## Ir3 Np2 Zn1 [R3̄m]
DFT (r2SCAN) results
DOS at the Fermi level (SOC included): 0.87 per eV per atom

## Ag1 Sn3 Y5 [P6₃/mcm]
DFT (r2SCAN) results
DOS at the Fermi level (SOC included): 0.61 per eV per atom

## Fe3 Pt1 [Cmcm]
DFT (r2SCAN) results
DOS at the Fermi level (SOC included): 0.62 per eV per atom
SOC-corrected cohesive energy: 4.90 eV per atom

## Zr3NiPt2ZnGa2 [Amm2]
DFT (r2SCAN) results
DOS at the Fermi level (SOC included): 0.35 per eV per atom

## Ir1 Ru1 Y4 [P2₁/c]
DFT (r2SCAN) results
DOS at the Fermi level (SOC included): 0.51 per eV per atom
SOC-corrected cohesive energy: 5.28 eV per atom

## Hf2Pd [Fd-3m]
DFT (r2SCAN) results
DOS at the Fermi level (SOC included): 1.02 per eV per atom

## Cr1 Ta4 [I4/m]
DFT (r2SCAN) results
DOS at the Fermi level (SOC included): 1.06 per eV per atom
SOC-corrected cohesive energy: 6.65 eV per atom

## Ir2 Ni1 Zn5 [I4/mmm]
DFT (r2SCAN) results
DOS at the Fermi level (SOC included): 0.30 per eV per atom
SOC-corrected cohesive energy: 3.31 eV per atom